Co4Cu5 (space group I4/mmm) by DFT-PBEsol => density of states within about 0.4 eV of the Fermi energy 0.869 states/eV per atom, spin polarisation in the vicinity of the Fermi level -63.06 %, highest spin magnetic moment among all atomic sites 1.567 μ_B
Zr6AgIn (space group Pm-3), neutral vacant Ag site (Va_{Ag}), 32-atom cell by DFT-PBEsol => density of states within about 0.4 eV of the Fermi energy 1.032 states/eV per atom
D019 Fe3Ge, Ni-for-Fe substitution (Ni_{Fe}), 1 in 18 by DFT-PBEsol => density of states within about 0.4 eV of the Fermi energy 0.872 states/eV per atom, spin polarisation in the vicinity of the Fermi level -25.20 %, total spin moment per cell 35.13 μ_B, highest spin magnetic moment among all atomic sites 2.149 μ_B
NbRh (space group P4/mmm) by DFT-r2SCAN => density of states within about 0.4 eV of the Fermi energy 0.844 states/eV per atom